Calculations on KTiW3Si8N16 in Amm2 with r²SCAN yield a ΔEf of -1.16 eV/atom.